orthorhombic K2PdS2 (Immm, #71)
functional: GW (G0W0@r2SCAN)
calculated minimum direct band gap: 3.02 eV
quasiparticle residue at the top of the valence band: 0.74
quasiparticle residue at the bottom of the conduction band: 0.76
calculated E_gap with SO coupling: 2.50 eV
calculated smallest same-k valence-to-conduction gap with SOC: 3.02 eV

aragonite (calcium carbonate)
functional: hybrid DFT (HSE06)
calculated minimum direct band gap: 6.23 eV
calculated E_gap with SO coupling: 6.22 eV

tetragonal BaCuAs (I41md, #109)
functional: hybrid DFT (HSE06)
calculated minimum direct band gap: 0.74 eV
calculated E_gap with SO coupling: 0.71 eV
calculated smallest same-k valence-to-conduction gap with SOC: 0.73 eV

monoclinic FeAu3O6 (C2/m, #12)
functional: hybrid DFT (HSE06)
calculated minimum direct band gap: 2.43 eV
calculated E_gap with SO coupling: 2.35 eV